DFT results

Crystal; Space group; Method; Result; lab value
cadmium chloride; P3̄m1; PBE+D3(BJ); "crystallographic density Dx 4.034 g/cc; mean nearest-neighbour distance 2.657 angstrom; a-axis length 3.861 angstrom; c 17.53 angstrom; avg. NN distance at the Cl site (3 neighbors) 2.657 angstrom"; CdCl2 (R-3m): density 4.05 g/cm³ (298 K)
TiMo₂ReS₈; Imm2; PBE+D3(BJ); "crystallographic density Dx 5.469 g/cc; mean nearest-neighbour distance 2.388 angstrom; a-axis length 3.156 angstrom; unit-cell parameter b 23.85 angstrom; c 5.507 angstrom; avg. NN distance at the Ti site (6 neighbors) 2.400 angstrom"; -